diamond cubic Si, O interstitial neighboring a substitutional In impurity, net spin 1 μB at charge 0 and 0 μB at charge -1; DD-r2SCAN (remark: the pair isn't bound at some charges; such values missed their lab check); E_rel (q = -1, from the q = 0 geometry): 0.35 eV
4H-SiC, Si vacancy neighboring N substituting for C, on the hexagonal site of C and the quasi-cubic site of Si, net spin 1 μB at charge -2 and 0 μB at charge -3; HISS (remark: such values missed their lab check); E_rel (q = -2, from the q = -3 geometry): 0.46 eV; Huang–Rhys factor on the q = -2 potential energy surface, starting from the q = -3 structure: 6.0; effective mode energy in charge state -2, one-dimensional -2/-3 configuration coordinate: 70 meV; E_rel (q = -3, from the q = -2 geometry): 0.48 eV; Huang–Rhys factor on the q = -3 potential energy surface, starting from the q = -2 structure: 6.0; effective mode energy in charge state -3, one-dimensional -2/-3 configuration coordinate: 74 meV